Simulation summary

According to r2SCAN+rVV10, Mo(110) on ZrO2(001) (baddeleyite structure) has an interfacial spacing d of 1.53 angstrom. At the r2SCAN+rVV10 level, Rh (001) on LaScO3 (001) (orthorhombic perovskite type) shows an interfacial spacing d of 1.63 angstrom. At the r2SCAN+rVV10 level, NiAl (110) on SiC (10−10) (4H structure) shows an interfacial spacing d of 1.56 angstrom. At the r2SCAN+rVV10 level, Au (111) on LiTaO3 (11−20) (lithium niobate type) shows an interfacial spacing d of 2.24 angstrom. According to r2SCAN+rVV10, Al3Sc (111) on YAlO3 (010) (orthorhombic perovskite type) has an interfacial spacing d of 1.66 angstrom. According to r2SCAN+rVV10, Pt (111) on In2O3 (01−12) (corundum structure) has an interfacial spacing d of 2.11 angstrom. According to r2SCAN+rVV10, Ba (110) on La2O3 (0001) (A-type sesquioxide type) has an interfacial spacing d of 2.57 angstrom. At the r2SCAN+rVV10 level, Fe (110) on Li2O (111) (antifluorite type) shows an interfacial spacing d of 2.48 angstrom. At the r2SCAN+rVV10 level, CuAu(101) on HfGeO4(112) (scheelite structure) shows an interfacial spacing d of 1.80 angstrom. At the r2SCAN+rVV10 level, Rh(111) on NiSi(210) (MnP structure) shows an interfacial spacing d of 1.54 angstrom. At the r2SCAN+rVV10 level, Cr (110) on LaScO3 (001) (orthorhombic perovskite type) shows an interfacial spacing d of 1.47 angstrom. According to r2SCAN+rVV10, RuAl (110) on AlN (10−10) (wurtzite type) has an interfacial spacing d of 2.02 angstrom.